First-principles data

Compound & Space group & Method & Remark & Largest site-resolved magnetic moment [Bohr magnetons] & Magnetization [T] & E(lowest non-FM order) − E(FM) [meV per magnetic atom] \\
\hline
zircon-type yttrium chromate(V) & - & r2SCAN+U & - & 0.80 & 0.15 & 5 \\
TlFeO3 & Pnma & r2SCAN+U & - & 3.96 & 0.00 & -189 \\
SrNdCrO4 & I4mm & DFT-HSE06 & 4f moments left out & 2.34 & 0.00 & -78 \\
LiGd$_{2}$RuO$_{6}$ & P2$_{1}$/c, #14 & DFT-r2SCAN & - & 6.86 & 0.00 & -13 \\